trisilylamine adsorbed on bare Co(0001), coverage 1.19 per nm², intact by r2SCAN+rVV10 (remark: at best metastable, as a reacted form is lower in r2SCAN+rVV10) => net charge of the adsorbed species by Bader partitioning -0.36 e, change in work function on adsorption (ΔΦ) -0.65 eV, unsigned net spin moment of the adsorbate by Hirshfeld population analysis 0.23 μB
Mo(PhMe) adsorbed on Mo(110) by rev-vdW-DF2 => net charge of the adsorbed species by Bader analysis -1.07 e, work function shift on adsorption at 1 adsorbate per 1.12 nm² -1.03 eV, upper end of the adsorbate's harmonic vibrational spectrum 3060 cm^-1
Al/Ir-terminated IrAl(110) with adsorbed CH2CCHC by rev-vdW-DF2 => net charge of the adsorbed species by Bader analysis -1.50 e, work function shift on adsorption at 1 adsorbate per 1.02 nm² -0.31 eV, upper end of the adsorbate's harmonic vibrational spectrum 3085 cm^-1
ZnI/Cu(111) by rev-vdW-DF2 (remark: some starts fell apart, so it may be short-lived) => net charge of the adsorbed species by Bader analysis 0.04 e, work function shift on adsorption at 1 adsorbate per 0.9 nm² 0.64 eV, upper end of the adsorbate's harmonic vibrational spectrum 271 cm^-1